Simulation summary

We ran vdW-DF on HfZrPt₂AlBi (space group I4̄) and found that its theoretical lowest direct band-gap energy E_dir is 0.937 eV. We ran rev-vdW-DF2 on SnPtS₂Se₂ (space group Pm) and found that its formation enthalpy is -0.4 eV per atom.